rev-vdW-DF2 gives CH3C(CH)C(CH2)(CH3)O(a) → CH3C(C)C(CH2)(CH3)O(a) + H(a) on the Ru(0001) facet (remark: not checked against measurements) a reaction energy relative to isolated adsorbed species, without coadsorbate interactions of -0.55 eV.

optB88-vdW//r2SCAN+rVV10 gives the reaction MoO2Cl2 → MoO2Cl2* (between the inhibitors) at a full inhibitor layer of butylamine (bound by BuNH2 → C4H10N* + ½ H2; 5.9 per nm²) on Mo (110), bare (1.54 nm² supercell) (remark: not checked against measurements; the inhibitors move aside, over an unknown barrier) an adsorbed-product state energy with respect to the isolated reactants of -2.26 eV.